[HSE06] C [Fd-3m], Al on C's site next to Al on C's site, charge +1, spin 1/2, about Cs symmetry, nucleus: C with 4 C at 1.53 to 1.54 Å, 2.4 Å from the atom with the most spin, mean of 2 alike: smallest-magnitude principal component of the carbon-13 HFC tensor = 10.8 MHz, intermediate-magnitude principal value of the ¹³C hyperfine tensor = 11.0 MHz, largest-magnitude principal component of the carbon-13 HFC tensor = 26.4 MHz, core spin-polarisation contribution to the ¹³C Fermi contact term = -5.25 MHz
[HSE06] 3C-SiC [F-43m], Mn on Si's site, 3C polytype, charge -1, spin 2, about Cs symmetry, nucleus: C with 3 Si at 1.82 to 1.86 Å and 1 Mn at 2.01 Å, 2.01 Å from the atom with the most spin, mean of 2 alike: smallest-magnitude principal component of the carbon-13 HFC tensor = -7.79 MHz, intermediate-magnitude principal value of the ¹³C hyperfine tensor = -9.40 MHz, largest-magnitude principal component of the carbon-13 HFC tensor = -12.7 MHz, core spin-polarisation contribution to the ¹³C Fermi contact term = 1.74 MHz